Within DFT (PBEsol), GeHf₂SiSb₂ (space group P-4m2) is found to have a volume of 20 Å³/atom. Within MACE-MPA-0 (machine-learned potential), Cd3ZnS3Se (space group P3m1) is found to have a volume of 26 Å³/atom. Within PET-OMAD-S (machine-learned potential), Hg4ZnSe2Te3 (space group Imm2) is found to have a volume of 31 Å³/atom. In₂Al₄P₅Sb (space group P3m1) was studied in PET-OMAD-S (machine-learned potential), where its volume equals 23 Å³/atom. SrCa3F8 (space group Pm-3m) was studied in DFT (PBEsol), where its volume equals 14 Å³/atom. Ti₅NbN₆ (space group P-3m1) was studied in DFT (PBEsol), where its volume equals 9 Å³/atom. Within SevenNet-0 (machine-learned potential), TiSiO4 (space group I-4) (-1% biaxial strain in the (001) plane) is found to have a volume of 21 Å³/atom. Ti₆TaMoGe₄ (space group C2/m) was studied in DFT (PBEsol), where its volume equals 15 Å³/atom.